DFT results

RhTi2 [I4/mmm, No. 139], at the r2SCAN equilibrium geometry by LAK + Boltzmann transport with a constant relaxation time (remark: the same calculation in r2SCAN missed its lab check on Hall coefficients for a constant mean free path) -> 295 K ordinary Hall coeff. (low field, B along a, − for electrons, + for holes) -0.984 ×10⁻¹⁰ m³/C, RH (ordinary, B → 0, B ∥ c, T = 295 K, negative if electron-like) 4.79 ×10⁻¹⁰ m³/C, direction-averaged ordinary low-field Hall coefficient RH at 295 K (negative for electrons) 0.941 ×10⁻¹⁰ m³/C